First-principles data

## α-quartz SiO2(10-10) surface with 7.6 vicinal Si-OH groups per nm², etch step (*O)3SiF + Cl2(g) → (*O)2SiClF + *OCl (Cl2 breaking the Si-O back bond), supercell cross-section 1.31 nm²
transition-state theory on RPBE//r²SCAN+rVV10 results
remark: r2SCAN+rVV10 missed its lab check on barriers; a lower path may exist; the reference surface relaxed to a lower form
log10 of the elementary-step rate per free surface site in s⁻¹ from the gas at p = 1 Torr and T = 25 °C: -70.2
log10 of the elementary-step rate per free surface site in s⁻¹ from the gas at p = 1 Torr and T = 250 °C: -39.0
log10 of the elementary-step rate per free surface site in s⁻¹ from the gas at p = 1 Torr and T = 600 °C: -22.2

## otherwise Cl-covered Ge(001) with a (2×1) reconstruction, reaction SiH3Cl(g) → SiH2Cl* + H* (dissociative adsorption) at the two atoms of one dimer (bare Ge and bare Ge), periodic surface cell, 2.56 nm²
transition-state theory on RPBE//r²SCAN+rVV10 results
remark: r2SCAN+rVV10 missed its lab check on barriers
common logarithm of the barrier-crossing frequency per free site, in s⁻¹, from the gas at 1 Torr and 300 °C: -4.7
common logarithm of the barrier-crossing frequency per free site, in s⁻¹, from the gas at 1 Torr and 400 °C: -3.8
common logarithm of the barrier-crossing frequency per free site, in s⁻¹, from the gas at 1 Torr and 500 °C: -3.0

## otherwise clean (110)-oriented InAs surface, reaction H2(g) + Cl* → H* + HCl(g) (exchange with a surface group; the molecule's H atom bonds to the surface group's Cl atom, and the rest of the molecule stays on the surface) at a surface In atom, with an H-terminated As neighbour, 1.57 nm² supercell
transition-state theory on r²SCAN+rVV10 results
remark: not checked against measurements; a lower path may exist
common logarithm of the barrier-crossing frequency per free site, in s⁻¹, from the gas at 1 Torr and 400 °C: -7.9
common logarithm of the barrier-crossing frequency per free site, in s⁻¹, from the gas at 1 Torr and 550 °C: -5.7
common logarithm of the barrier-crossing frequency per free site, in s⁻¹, from the gas at 1 Torr and 700 °C: -4.2

## Cl/Ge(001)-(2×1), reaction Si2H6(g) + Cl* → SiH3* + SiH3Cl(g) (exchange with a surface group; the two bonds swap partners) at a surface Sn atom next to Ge, periodic surface cell, 2.56 nm²
transition-state theory on HSE06-D3(BJ)//r²SCAN+rVV10 results
remark: not checked against measurements
common logarithm of the barrier-crossing frequency per free site, in s⁻¹, from the gas at 1 Torr and 300 °C: -12.7
common logarithm of the barrier-crossing frequency per free site, in s⁻¹, from the gas at 1 Torr and 400 °C: -10.6
common logarithm of the barrier-crossing frequency per free site, in s⁻¹, from the gas at 1 Torr and 500 °C: -9.0
lg(k/s⁻¹), adsorbed state → TS, at 300 °C: -4.5
lg(k/s⁻¹), adsorbed state → TS, at 400 °C: -2.0
lg(k/s⁻¹), adsorbed state → TS, at 500 °C: -0.1

## (110)-oriented silicon in which every top surface atom carries one H atom, etch step (*Si)(*SiH)2Si• + CHF3(g) → (*Si)(*SiH)2SiF + CHF2(g) (the dangling bond taking F from CHF3), supercell cross-section 1.25 nm²
transition-state theory on HSE06-D3(BJ)//r²SCAN+rVV10 results
remark: this method missed its lab check on barriers; semilocal DFT tends to lower or remove radicals' barriers
log10 of the elementary-step rate per free surface site in s⁻¹ from the gas at p = 1 Torr and T = 25 °C: -18.5
log10 of the elementary-step rate per free surface site in s⁻¹ from the gas at p = 1 Torr and T = 250 °C: -9.2
log10 of the elementary-step rate per free surface site in s⁻¹ from the gas at p = 1 Torr and T = 600 °C: -4.0
log₁₀[k(25 °C)/s⁻¹] for reaction from the adsorbed complex: -10.4
log₁₀[k(250 °C)/s⁻¹] for reaction from the adsorbed complex: -0.3

## a-Si3N4 surface model with 4.3 NH2 sites and 4.3 NH sites per nm², etch step (*N)2Si(OH)2 + H2O(g) → (*N)Si(OH)3 + *NH (H2O breaking the Si-N back bond, with a neighbouring group of the surface as the proton's relay; once the site has reacted with 1 H2O), at the Si atom initially bonded to two O (1.65, 1.66 Å) and two N (1.74, 1.74 Å), 1.74 Å bond cleaved, 1.16 nm² surface cell
transition-state theory on RPBE//r²SCAN+rVV10 results
remark: r2SCAN+rVV10 missed its lab check on barriers; its edge-sharing tetrahedra may be unusually reactive; one patch of a glass that a learned potential made; one site of one small amorphous model; the surface is metastable, as it has a lower form; this method's largest rise lies between other states
log10 of the elementary-step rate per free surface site in s⁻¹ from the gas at p = 1 Torr and T = 25 °C: -12.3
log10 of the elementary-step rate per free surface site in s⁻¹ from the gas at p = 1 Torr and T = 250 °C: -5.8
log10 of the elementary-step rate per free surface site in s⁻¹ from the gas at p = 1 Torr and T = 600 °C: -2.3
log₁₀[k(25 °C)/s⁻¹] for reaction from the adsorbed complex: -3.6

## hydroxylated α-Al2O3(0001) with 15.3 bridging OH per nm², reaction O-ZnEt* + H2O → O-Zn(OH)* + C2H6 (co-reactant's ligand exchange; following O-H* + ZnEt2 → O-ZnEt* + C2H6; the grafted Zn is bonded to one O and two OH of the surface), slab area 1.37 nm² per cell
transition-state theory on HSE06-D3(BJ)//r²SCAN+rVV10 results
remark: r2SCAN+rVV10 missed its lab check on barriers; the reference surface relaxed to a lower form
common logarithm of the reaction rate in s⁻¹ per open site under 1 Torr of reactant gas at 100 °C: -7.0
common logarithm of the reaction rate in s⁻¹ per open site under 1 Torr of reactant gas at 200 °C: -5.0
common logarithm of the reaction rate in s⁻¹ per open site under 1 Torr of reactant gas at 300 °C: -3.6
common logarithm of the reaction rate in s⁻¹ per open site under 1 Torr of reactant gas at 400 °C: -2.6
log10(kf/s⁻¹) at 100 °C starting from the adsorbed pre-reaction complex: -4.6
log10(kf/s⁻¹) at 200 °C starting from the adsorbed pre-reaction complex: -0.9

## Si0.5Ge0.5(100)(2×1) with one F per dimer atom, etch step F2(g) → F (on a further Ge) + F (on a further Si), with the surface's Ge-Si parted (the first reaction of F2 near the Si-Ge back bond of (*Ge)SiF3; once the site has reacted with 2 F2), near the site: one Ge atom starts bonded to Si at 2.36, Ge at 2.43, Ge at 2.44, Ge at 2.45 Å, 1.22 nm² cell
transition-state theory on r²SCAN+rVV10 results
remark: this method missed its lab check on barriers; another bond may react more easily; one random arrangement of the alloy; the saddle may be that of another motion
log10 of the gas-surface reaction rate per open site in s⁻¹ at 1 Torr and 25 °C, gas phase as the initial state: 4.3
log10 of the gas-surface reaction rate per open site in s⁻¹ at 1 Torr and 250 °C, gas phase as the initial state: 3.9
log10 of the gas-surface reaction rate per open site in s⁻¹ at 1 Torr and 600 °C, gas phase as the initial state: 3.8
log10 of the rate coefficient in s⁻¹ for crossing the activation barrier from the adsorbed state, 25 °C: 11.2
log10 of the rate coefficient in s⁻¹ for crossing the activation barrier from the adsorbed state, 250 °C: 11.5

## otherwise bare β2(2×4)-reconstructed GaAs(001) surface, reaction H2(g) + CH3* → H* + CH4(g) (exchange with a surface group; the molecule's H atom bonds to the surface group's C atom, and the rest of the molecule stays on the surface) at a surface Ga atom at the trench's edge, with an H-terminated As neighbour, 2.55 nm² supercell
transition-state theory on ωB97M-V//r²SCAN+rVV10 results
remark: not checked against measurements
common logarithm of the barrier-crossing frequency per free site, in s⁻¹, from the gas at 1 Torr and 400 °C: -9.0
common logarithm of the barrier-crossing frequency per free site, in s⁻¹, from the gas at 1 Torr and 550 °C: -6.8
common logarithm of the barrier-crossing frequency per free site, in s⁻¹, from the gas at 1 Torr and 700 °C: -5.2

## GaN(10-10) surface with one OH on every surface Ga atom and one H on every surface N atom, etch step *NH + HF(g) → F (on 1 Ga) + *NH-H (HF splitting its H-F bond), supercell cross-section 0.99 nm²
transition-state theory on HSE06-D3(BJ)//r²SCAN+rVV10 results
remark: not checked against measurements
log10 of the elementary-step rate per free surface site in s⁻¹ from the gas at p = 1 Torr and T = 250 °C: -8.6
log10 of the elementary-step rate per free surface site in s⁻¹ from the gas at p = 1 Torr and T = 600 °C: -4.2
log₁₀[k(25 °C)/s⁻¹] for reaction from the adsorbed complex: -19.2
log₁₀[k(250 °C)/s⁻¹] for reaction from the adsorbed complex: -5.5
log₁₀[k(600 °C)/s⁻¹] for reaction from the adsorbed complex: 1.8

## bare GaP(110) surface, etch step PF3(g) → F (on 1 Ga) + PF2 (on 1 P) (PF3 breaking its P-F bond), 1.25 nm^2 surface supercell
transition-state theory on HSE06-D3(BJ)//r²SCAN+rVV10 results
remark: not checked against measurements
log10 of the gas-surface reaction rate per open site in s⁻¹ at 1 Torr and 25 °C, gas phase as the initial state: -0.8
log10 of the gas-surface reaction rate per open site in s⁻¹ at 1 Torr and 250 °C, gas phase as the initial state: 0.0
log10 of the gas-surface reaction rate per open site in s⁻¹ at 1 Torr and 600 °C, gas phase as the initial state: 0.6
log10 of the rate coefficient in s⁻¹ for crossing the activation barrier from the adsorbed state, 25 °C: 1.5
log10 of the rate coefficient in s⁻¹ for crossing the activation barrier from the adsorbed state, 250 °C: 6.0
log10 of the rate coefficient in s⁻¹ for crossing the activation barrier from the adsorbed state, 600 °C: 8.4

## H-terminated diamond(111), one H per top-layer C atom, etch step (*C)3CH + CF3(g) → (*C)3C• + CHF3(g) (CF3• taking H), supercell cross-section 0.88 nm²
transition-state theory on HSE06-D3(BJ)//r²SCAN+rVV10 with a CCSD(T) cluster correction results
remark: this method missed its lab check on barriers; semilocal DFT tends to lower or remove radicals' barriers
log10 of the elementary-step rate per free surface site in s⁻¹ from the gas at p = 1 Torr and T = 25 °C: -1.3
log10 of the elementary-step rate per free surface site in s⁻¹ from the gas at p = 1 Torr and T = 250 °C: 0.3
log10 of the elementary-step rate per free surface site in s⁻¹ from the gas at p = 1 Torr and T = 600 °C: 1.3
log₁₀[k(25 °C)/s⁻¹] for reaction from the adsorbed complex: 6.9
log₁₀[k(250 °C)/s⁻¹] for reaction from the adsorbed complex: 9.0

## hydroxylated monoclinic HfO2(-111) surface with terminal and bridging OH densities of 2.3 and 2.3 nm⁻², respectively, reaction O-H* + InMe3 → O-InMe2* + CH4 (first ligand exchange), periodic surface cell, 1.31 nm²
transition-state theory on HSE06-D3(BJ)//r²SCAN+rVV10 results
remark: r2SCAN+rVV10 missed its lab check on barriers
common logarithm of the barrier-crossing frequency per free site, in s⁻¹, from the gas at 1 Torr and 400 °C: 4.1
lg(k/s⁻¹), adsorbed state → TS, at 100 °C: 4.6
lg(k/s⁻¹), adsorbed state → TS, at 200 °C: 6.4
lg(k/s⁻¹), adsorbed state → TS, at 300 °C: 7.6
lg(k/s⁻¹), adsorbed state → TS, at 400 °C: 8.5

## bare Ru(0001), etch step CHF3(g) → CHF2 (on 2 Ru) + F (on 1 Ru) (CHF3 breaking its C-F bond), 1.01 nm² cell
transition-state theory on r²SCAN+rVV10 results
remark: not checked against measurements; a lower path may exist; its electronic state is in doubt
log10 of the gas-surface reaction rate per open site in s⁻¹ at 1 Torr and 25 °C, gas phase as the initial state: -20.0
log10 of the gas-surface reaction rate per open site in s⁻¹ at 1 Torr and 250 °C, gas phase as the initial state: -10.1
log10 of the gas-surface reaction rate per open site in s⁻¹ at 1 Torr and 600 °C, gas phase as the initial state: -4.6
log10 of the rate coefficient in s⁻¹ for crossing the activation barrier from the adsorbed state, 25 °C: -13.9
log10 of the rate coefficient in s⁻¹ for crossing the activation barrier from the adsorbed state, 250 °C: -2.5
log10 of the rate coefficient in s⁻¹ for crossing the activation barrier from the adsorbed state, 600 °C: 3.7